Computed values

We ran PBEsol on a neutral tin-on-rhodium antisite (site 2 of 3) in Sr₂Rh₄Sn₃Bi (space group P4̄m2, #115) (30-atom supercell, elemental reference states) and found that its defect formation energy is 1.12 eV.

When a neutral cadmium self-interstitial in CdZn₃O₄ (space group P2₁, #4) (32-atom supercell, elemental reference states) is calculated with r²SCAN, the defect formation energy is 1.94 eV.